Simulation summary

Formula  Space group  System  Method  Remark  Result
monoclinic zirconium(IV) oxide  -  Cl–La defect pair (Cl_{O}–La_{Zr}), charge -1, spin 1/2, on the O site with 3 Zr at a mean 2.09 Å, about C1 symmetry, nucleus: Zr with 7 O at 2.05 to 2.28 Å, 5.57 Å from the atom with the most spin  HSE06  not checked against measurements  quadrupole interaction constant eQV_zz/h for zirconium-91 -25.9 MHz; asymmetry parameter of the electric-field-gradient (EFG) tensor 0.40
hexafluorobutadiene adsorbed on amorphous HfO2 with 6.7 F per nm²  -  coverage 0.84 per nm², intact  ωB97M-V//r2SCAN+rVV10  not checked against measurements; one small patch, and a learned potential made the glass; the surface is metastable, as it has a lower form  adsorption energy (negative if bound) -0.95 eV
Si(111), with one H on each top Si atom  -  etch step (*Si)GeH2Cl + H(g) → *Si• + GeH3Cl(g) (H• breaking the last Ge-Si back bond, from the Ge side), 1.15 nm² cell  r2SCAN+rVV10  -  zero-point energy correction to the reaction energy from separated reactants to separated products 0.18 eV
GeO2-on-germanium system with (001) substrate orientation  -  Ge atom (bonded to 3 Ge at 2.48 to 2.54 Å; 4.7 Å from the defect's centre; 2.1 Å into the Ge from the interface) at interstitial H (charge -1; 5.0 Å into the Ge from the interface) in a stack  HSE06  one small model of the interface  ground-state intrinsic atomic orbital (IAO) charge on the germanium atom -0.21 e
hexagonal MoSe2 (2H, P63/mmc) with 6.25% O occupancy of the Se site (2.0×10²¹ O atoms/cm³)  -  bulk layered crystal, periodic array of neutral dopants, at the undoped r2SCAN+rVV10 lattice, no spin-orbit coupling  HSE06 on r2SCAN+rVV10 geometries  not checked against measurements  host-band free-carrier density normalised to the dopant density 0.00; calculated band gap of the pristine host 1.387 eV
reaction of WBr5 with PH3 to form W(PH2)Br4 and HBr in the gas phase  -  -  PBE0-D3(BJ)//ωB97X-D3(BJ)  the same calculation in ωB97M-V missed its lab check on activation energies; strong spin-orbit coupling is left out  ΔH‡(298 K) relative to separated reactants on the doublet surface 46.6 kJ/mol
aluminium nitride  -  Mg–Mg defect pair (Mg_{Al}–Mg_{Al}), charge -1, spin 1/2, about Cs symmetry, nucleus: Mg with 4 N at 1.99 to 2.14 Å, part of the defect, 2.14 Å from the atom with the most spin  r2SCAN on HSE06 geometries  -  e²qQ/h for ²⁵Mg 15.6 MHz; spin-up minus spin-down electron count in the atom's Voronoi cell 0.019 electrons
Si2H6(ads) → SiH3SiH2(ads) + H(ads) on Me-amd-precovered (2.5 nm⁻²) Rh(111)  -  1.57 nm² cell, Me-amd: N,N'-dimethylacetamidinate  optB88-vdW//rev-vdW-DF2  the same calculation in rev-vdW-DF2 missed its lab check on clean surfaces' barriers; it may split as it lands; the saddle has no imaginary mode on a rigid slab; the saddle is mainly another motion than the bond's breaking; further bonds break past the saddle  transition-state energy relative to the adsorbed reactant 0.20 eV
a-In-Zn-O (cation ratio In:Zn = 1:3)  -  O atom (bonded to 1 In and 3 Zn; 3.41 Å from the defect) at interstitial H (charge -1; as H on metal; nearest metals Zn at 1.6 Å, Zn at 1.9 Å, In at 2.2 Å, Zn at 3.0 Å and Zn at 3.1 Å)  r²SCAN  such values missed their lab check; a learned potential made the glass; usually not the lowest form at this charge; the sign means little, as η is near 1  NQCC C_Q for ¹⁷O 1.75 MHz; EFG tensor asymmetry 0.96
C diffusion along the coincidence interface between Rh (111) and Ti (0001)  -  matched at 16:13 surface cells, rotated by 13.9°, Ti strained by 1.6% and 1.6%  GGA-PBEsol  the same calculation in r2SCAN missed its lab check; an idealized interface; metastable, as the host can rebuild around the defect  energy of substitutional C above the most favourable C configuration there 1.47 eV
TaN(100) (cubic, clean, distorted)  -  C atom (bonded to 3 H and Pt; C-Pt 2.03 Å) of intact adsorbed Pt(MeCp)Me3, coverage 0.65 per nm²  RPBE ΔSCF on r2SCAN+rVV10 geometries  not checked against measurements; the thin slab distorts; the surface is metastable, as it has a lower form; partly dissociated, with a bond stretched by over 18%; the slab is probably too thin, so it may be 0.4 eV off  C 1s XPS chemical shift vs. C bonded to 3 H and Pt in gas-phase (MeCp)PtMe3 (adsorbate-free surface work function added) -1.50 eV
4H-SiC  P63mc  S on Si's site, 4H polytype, charge +2, C3v symmetry, local vibrational mode: the 2nd highest of 3, mostly of atoms other than the defect's S, 2-fold degenerate, in a phonon gap  RPBE at r2SCAN's lattice  its lab check passed, but had no case like this  harmonic frequency 688 cm⁻¹
amorphous Ga-Zn oxide (Ga:Zn = 1:5)  -  Zn atom (bonded to 4 O; 3.27 Å from the defect) at interstitial H (charge -1; as H on metal; nearest metals Zn at 1.7 Å, Zn at 1.8 Å, Zn at 2.8 Å, Zn at 3.3 Å and Zn at 3.4 Å)  r²SCAN  not checked against measurements; a learned potential made the glass; usually not the lowest form at this charge; without the cell's charged background, about 0.2 eV higher per unit of positive charge; with the core hole its sign may differ  initial-state contribution to the Zn 1s binding energy shift from the average over Zn atoms in the defect-free film -0.45 eV; change in the atom's initial-state Zn 1s binding energy on introducing the defect -0.17 eV
gas-phase abstraction MoH2Cp2 + F → MoHCp2 + HF  -  -  transition-state theory with Eckart tunneling on PW6B95-D3(BJ)//ωB97X-D3(BJ)  not checked against measurements; in ωB97M-V at 300 °C it's limited by collisions, so only an upper bound; overstated, as the saddle lies below the reactants  log₁₀ of the rate coefficient in cm³ molecule⁻¹ s⁻¹ at 100 °C in the high-pressure limit -9.3; log₁₀ of the rate coefficient in cm³ molecule⁻¹ s⁻¹ at 200 °C in the high-pressure limit -9.2; log₁₀ of the rate coefficient in cm³ molecule⁻¹ s⁻¹ at 300 °C in the high-pressure limit -9.2; log₁₀ of the rate coefficient in cm³ molecule⁻¹ s⁻¹ at 400 °C in the high-pressure limit -9.1
ZrCp(NMe2)3 adsorbed on bare GaN(10-10)  -  coverage 0.55 per nm², intact  rev-vdW-DF2//r2SCAN+rVV10  not checked against measurements; partly dissociated, with a bond stretched by over 18%  adsorption energy (negative if bound) -3.26 eV
alpha-trisilicon tetranitride  P31c  Mn in an interstitial position (Mn_{i}), with the pure elements as reservoirs  HSE06  a lower state may be missing; a hybrid suits this metal reservoir poorly; not checked against measurements  charge-state -3 formation energy (EF at the VB maximum) 19.55 eV